{"formula": "ferroelectric LiTaO3", "sg": "R3c", "case": "B substituting for Li, 1 in 8", "xc": "r2SCAN+rVV10", "theoretical largest gap near EF [eV]": 4.081, "theoretical E_gap (HOMO-LUMO) [eV]": 0.000, "measured": "undoped LiTaO3 (R3c): band gap 4.7 eV"}